Simulation summary

Ca-Mg-Al compound Ca6Mg3Al (P2_1/m), (001) surface by DFT (r2SCAN) → surface energy 0.6 J/m2
V5B2As(105) slab (I4/mcm) by DFT (r2SCAN) → surface energy 2.9 J/m2
GaAl2V3O12 (gallium aluminum vanadium oxide) (C2), (112) surface by DFT (r2SCAN) → surface energy 0.7 J/m2
SrCaNi2O4 (strontium calcium nickel oxide) (I4/mmm), (001) surface by DFT (r2SCAN) → surface energy 1.1 J/m2
AuAs2P(103) slab (I-42d) by r2SCAN+rVV10 → surface energy 0.5 J/m2
Fr4HgSb2 (francium mercury antimonide) (R-3m), (10-17) surface by r2SCAN+rVV10 → surface energy 0.2 J/m2
Sc2Ti2O7 (scandium titanium oxide) (C2/m), (20-1) surface by DFT (r2SCAN) → surface energy 1.1 J/m2
TlH3Br4 (R-3c), (11-20) surface by r2SCAN+rVV10 → surface energy 0.2 J/m2